Calculated properties

otherwise H-terminated Si(001)-(2×1), reaction SiCl3* + H* → SiCl2* + HCl(g) (elimination from an adsorbed fragment; the group's Cl leaves with the other site's H) at neighbouring atoms of two dimers in one row (Si-SiCl3 and Si-H), lateral cell area of 2.36 nm² by rev-vdW-DF2//r2SCAN+rVV10 (remark: not checked against measurements; a lower path may exist; the path's product lies well above the lowest) -> reverse activation energy from the adsorbed products -0.05 eV, overall barrier height, largest energy difference between any state and a later, higher one, counting desorption 3.33 eV